vanadium aluminum carbide (V₂AlC) (P6₃/mmc, hexagonal), diffusion of interstitial Ni
functional: r2SCAN
remark: not checked against measurements
Em in the (001) plane: 0.76 eV
upper bound on the 3D migration barrier: 6.18 eV
dissolution energy of Ni at the rate-limiting saddle point (reference: bulk nickel): 2.20 eV

hafnium zirconium oxide (HfZrO₄) (P1̄, triclinic), interstitial W, chemically ordered alloy
functional: r2SCAN with HSE06 band edges
remark: a lower state may be missing
q_min (lowest stable charge state): -2 e

densified vitreous SiO₂, reaction Si-O + H2 → Si-H + H-O of one molecule with one Si-O bond, one site chosen for a low-lying TS, d(Si–O) = 1.65 Å, ∠Si–O–Si = 124°, 4 O on the attacked Si, 2 Si on the leaving O
functional: rev-vdW-DF2 on r2SCAN+rVV10 geometries
remark: barely checked against measurements; the glass is a bond-switching model; probably about 0.2 eV too low, to judge by coupled cluster on molecules
TS energy (relative to the isolated molecule and bare glass): 1.77 eV
energy barrier relative to the most stable pre-reaction complex at the bond: 1.40 eV

SiIOCH₃* dissociation to CH₃O* and SiI* on the Si termination of ZrSi₂(021) (c < a < b setting)
functional: RPBE//rev-vdW-DF2
intrinsic activation energy of the surface step, from the adsorbed reactant: 0.81 eV

reaction Ru(hfac)2(CO)2* → Ru(hfac)(CO)2* + hfac* on Ru(0001) precovered with 23.9 B per nm², 1.59 nm² cell, hfac: hexafluoroacetylacetonate
functional: harmonic transition-state theory on optB88-vdW//rev-vdW-DF2
remark: the same calculation in rev-vdW-DF2 missed its lab check on clean surfaces' barriers; the surface itself rearranges; the search may have missed a lower arrangement of the layer; only an estimate, as no saddle converged; may be too fast, as any rise to the separated fragments isn't counted
log10 of the forward rate constant in s⁻¹ at 200 °C: 3.8
log10 of the forward rate constant in s⁻¹ at 300 °C: 5.6
log10 of the forward rate constant in s⁻¹ at 400 °C: 6.9
common logarithm of the reaction probability per molecule striking the surface from the gas at 300 °C: -2.8

α-Al₂O₃ (R3̄c, rhombohedral), Hg at the Al position, charge +1, spin 1, about C3 symmetry, nucleus: O with 4 Al at 1.86 to 1.98 Å, 4.74 Å from the atom with the most spin, mean of 3 alike
functional: DD-PBE0 on HSE06 geometries
¹⁷O isotropic hyperfine coupling constant: -2.32 MHz
electron–nuclear dipolar coupling constant T for ¹⁷O (A∥ = A_iso + 2T): -1.97 MHz
¹⁷O quadrupolar coupling constant CQ: 2.27 MHz
Voronoi spin population of the atom: 0.021 electrons

Cl_O in amorphous In-Ga-Zn-O (In:Ga:Zn = 3:1:1), fourfold oxygen site, bonds of 1.96, 2.06 and 2.14 Å to Zn and 2.08 Å to In before defect formation
functional: HISS
remark: a learned potential made the glass; not checked against measurements; one site in one model
Fermi level, counted upwards from the conduction band minimum, at which the ion takes two electrons and parts into a neutral O vacancy and a distant ion (charge +1): 0.60 eV

aqueous H₂O₂ etch step on an oxidized Ta nitride surface (cluster TaO(OH)₂-NHTaO(OH)₂, Ta-N bond broken, O-O bond kept), pathway with the entering group first bound to the metal, at 1 M etchant with 3 more explicit waters
functional: ωB97M-V/C-PCM//B3LYP-D4
remark: this method missed its lab check; includes the metal's uptake of water; the metal may hold too few waters; forms with a further bridge, which can be much lower, were left out
Gibbs free energy of the product complex relative to the separated reactants at 25 °C: -241.5 kJ/mol